Simulation summary

formula & symmetry & case & theory & remark & result \\
\hline
Pd3In & P63/mmc & - & LDA & - & D(E) averaged from about 0.2 eV below to about 0.2 eV above E$_{F}$ 0.786 states/eV per atom \\
(100) NiAl$_{2}$ surface & Immm & 7.8 Å thick film & WC & doubtful: it includes the strain energy of another functional's geometry & surface energy per unit area 1.60 J/m² \\